La3TlC (space group Pm-3m), neutral La interstitial, 35-atom cell by HSEsol => density of states within about 0.4 eV of the Fermi level 0.409 states/eV per atom
Cs3NaTe4 (space group Immm), (010) surface, 9.7 Å film by r2SCAN meta-GGA => surface energy 0.3 J/m²
Mo2GaB (space group P63/mmc), (11-20) surface, 7.7 Å film by vdW-DF3-opt2 (remark: doubtful: it includes the strain energy of another functional's geometry) => surface energy 3.1 J/m²
Y3PBi2 (space group P-3m1) by r2SCAN meta-GGA => lattice constant a 4.282 Å, lattice constant c 10.72 Å
Mg2ZnBN3 (space group P63/mmc), Al substituting for Zn, 1 in 6 by HSE06 hybrid DFT => theoretical widest gap near the Fermi level 1.448 eV, theoretical gap between filled and empty levels 0.000 eV
KRbBrI (space group P4/mmm), neutral I monovacancy (V_{I}), 32-atom cell by r2SCAN meta-GGA => net spin moment of the cell 1 μB, largest spin moment on one atom 0.010 μB
Pd2Si (space group P4/nmm), (100) surface, 7.4 Å film by r2SCAN meta-GGA => work function 4.5 eV [experimental value: Pd2Si (P-62m): work function = 5.1 eV]
PdCoTi2Ge2 (space group Amm2), Cu incorporated on the Co sublattice (Cu_{Co}) (next to 4 Ge, 2 Pd and 6 Ti), 1 in 6 by r2SCAN meta-GGA => lattice constant a 7.471 Å, lattice constant b 11.06 Å, lattice constant c 6.417 Å, mean distance from the doped site to its 12 nearest neighbours 2.775 Å, change in volume per atom 0.326 %
AgAu8 (space group I4/mmm) by HSE06 hybrid DFT (remark: doubtful: it includes the strain energy of another functional's geometry) => energy of formation 0.0 eV per atom
BiAlO3 (space group Pcca), (001) surface, 4.9 Å film by r2SCAN meta-GGA => surface energy 1.1 J/m²
GaAl4N5 (space group Immm), (001) surface, 21.7 Å film by DFT (PBEsol) => electron affinity 3.4 eV
SrCsSbBr6(11-20) surface (space group P312), 3.8 Å film by HSE12 (remark: doubtful: the cells may differ in a second way, such as a distortion that only some of them made, so their differences needn't come from the stated change) => theoretical band gap 3.3 eV
Hf2Ni9Sn (space group P4/mmm), neutral Ni vacancy (site 3 of 4), 48-atom cell by r2SCAN meta-GGA => density of states within about 0.4 eV of the Fermi level 0.357 states/eV per atom
LaMg4Ca3 (space group P4/mmm), neutral Ca self-interstitial (Ca_{i}), 32-atom cell by r2SCAN meta-GGA => largest shift of a host atom 1.529 Å
Zn6Pt5 (space group Immm), neutral O interstitial (O_{i}), 33-atom cell by DFT (PBEsol) => density of states within about 0.4 eV of the Fermi level 0.257 states/eV per atom
TaTe2 (space group R3m), nanosheet, 3 layers by DFT-LDA => density of states within about 0.2 eV of the Fermi level 0.944 states/eV per atom